We ran HSE06@PBE on MgSnO₂ (space group P4mm, No. 99) and found that its calculated smallest direct gap is 2.785 eV.